Q: What does r2SCAN+rVV10 give for a vacuum-separated ZrO2 (011) slab containing 8 cation planes and constructed from the non-centrosymmetric orthorhombic structure (space group Pca2_1) (polar axis ∥ c, double-sided H2O adsorption at 2 per 38 Å² per face) (remark: not checked against measurements; includes the effect of the field from its faces' net charge; it may have no barrier to the lower form; only metastable)?
A: The excess normal force per unit width per face along the 5.27 Å cell edge (positive in tension) is -1.06 N/m, the surface excess stress per side of the slab, at right angles to the 5.27 Å cell axis (negative if compressive) is 0.54 N/m and the absolute in-plane excess shear stress per surface parallel to the 5.27 Å cell edge is 0.03 N/m.